Neutral V_Sb in neodymium palladium antimonide (NdPdSb) (space group P63/mmc, no. 194) (antimony-rich environment) was studied in r²SCAN (remark: Another defect let the crystal relax to a form that is 7 meV per atom lower, so the crystal may be unstable, though in a metal so small a gain may come from the sampling of k-points), where its E_f equals 3.40 eV.

Within r²SCAN, a neutral N vacancy in Mg3BN3 (space group P4/mmm) (site 1c at 0.5 0.5 0, N-rich) is found to have an E_f of 2.87 eV.

Within r²SCAN, neutral V_Al in Co-Ni-Ir-Al compound Co2NiIrAl4 (space group R-3m, no. 166) (Al-rich growth conditions, 6c site at fractional coordinates (0, 0, 0.37)) (remark: ends as Co on Al's site beside a vacancy of Co) is found to have an E_f of 2.72 eV.

Within r2SCAN+rVV10, neutral V_Ag in silver cadmium gallium telluride (AgCd2GaTe4) (space group I-42m, no. 121) (silver-rich environment) is found to have an E_f of 0.67 eV.

Within r²SCAN, a neutral Fe vacancy in marcasite FeS2 (space group Pnnm) (Fe-rich) is found to have an E_f of 2.95 eV.

Within r²SCAN, neutral V_Hf in hafnium zirconium nitride (Hf12ZrN7) (space group R-3, no. 148) (Wyckoff position 18f (0.05, 0.88, 0.33), in the Hf-rich limit) is found to have an E_f of 2.88 eV.

Neutral V_Fe in FeB4O7 (space group P21/m, no. 11) (iron-rich environment) was studied in r2SCAN+U, where its E_f equals 3.40 eV.

Neutral V_O in barium bismuth oxide (Ba2Bi2O7) (space group Imma, no. 74) (Wyckoff position 8h (0, 0.09, 0.29), in the O-rich limit) was studied in r²SCAN, where its E_f equals 1.26 eV.

Neutral V_O in BCAO (space group R-3, no. 148) (O-rich growth conditions, 6c site at fractional coordinates (0, 0, 0.35)) was studied in r2SCAN+U, where its E_f equals 2.45 eV.

Neutral V_O in Bi2OS2 (space group P4/nmm, no. 129) (oxygen-rich environment) was studied in r2SCAN+rVV10, where its E_f equals 3.63 eV.

Neutral V_Mg in magnesium selenite (space group Pnma, no. 62) (magnesium-rich environment) was studied in r²SCAN, where its E_f equals 8.51 eV.

A neutral Ir vacancy in Ti2Ir9Zn (space group P4/mmm) (site 1c at 0.5 0.5 0, Ir-rich) was studied in r²SCAN, where its E_f equals 1.82 eV.

Neutral V_Y in fergusonite yttrium niobate (space group C2/c, no. 15) (yttrium-rich environment) was studied in r²SCAN, where its E_f equals 15.13 eV.

A neutral Ag vacancy in Ca2Ag7 (space group Cmcm) (site 8g at 0.25 0.92 0.25, Ag-rich) was studied in r²SCAN, where its E_f equals 0.79 eV.

Neutral V_Zn in mercury zinc selenide (HgZn2Se3) (space group Cc, no. 9) (4a position, fractional coordinates 0.0, 0.42, 0.0, zinc-rich environment) was studied in r2SCAN+rVV10, where its E_f equals 3.23 eV.

Within r²SCAN, neutral V_Mo in Mo2SbS2 (space group P21/m, no. 11) (2e (0.34, 0.25, 0.52), Mo-rich environment) is found to have an E_f of 2.34 eV.